According to DFT-PBE, Sc2InBN4 [P3m1] has a lowest optical phonon at the zone centre (negative if imaginary) of -339.8 cm⁻¹.